With DFT (r2SCAN), we obtain for interstitial O in non-crystalline In-Zn oxide of metal ratio In:Zn = 5:1 (at a site where it rests at charge 0 as a peroxide ion, with O bonded to Zn at 2.02 Å, Zn at 2.04 Å, In at 2.26 Å, and O bonded to In at 2.14 Å, In at 2.15 Å, Fermi level at the conduction band minimum, against ½O2) (remark: a learned potential made the glass; not checked against measurements, and a related check on crystals missed; a single hole may be bound too weakly; one site in one model; includes a lasting rearrangement of the glass) a formation energy (charge -1) of 0.18 eV. With DFT (PBEsol), we obtain for the band of the Si-H stretch of SiH bonded to three Si (mixed with the As-H stretch of AsH2 bonded to Ge; 2 modes per cell) at the reacting site after the step AsH3(g) → AsH2* + H* (at two bonded surface atoms (bare Ge and bare Ge)) on H/Si(110) (H-capped everywhere but the reacting site) (in-plane cell area of 1.3 nm²) (remark: not checked against measurements; the product may have lower forms; rough, from few k-points) an infrared intensity (per cell, summed over both in-plane directions) of 100 km/mol. Calculations on IrO3(ads) → IrO2(ads) + O(ads) on the Ir(100) surface with rev-vdW-DF2 (remark: this method puts whole depositions too far uphill) yield a reaction energy (each species adsorbed separately) of -1.06 eV. With r2SCAN on r2SCAN+rVV10 geometries, we obtain for an O atom (bonded to H and C, and to Hf of the surface; donating an H bond to F) of intact adsorbed iPrOH on non-crystalline HfO2 carrying 6.7 fluorine atoms per nm² of surface (surface coverage 0.84 nm⁻²) (remark: one small patch, and a learned potential made the glass; the surface is metastable, as it has a lower form; a bond of the surface opens) a Bader charge of O (ground state) of -1.25 e, a Bader charge of O (with the core hole, counting its charge) of -0.75 e and an adsorbate's gain of Bader electrons with the core hole (which overstates the charge transfer) of 0.16.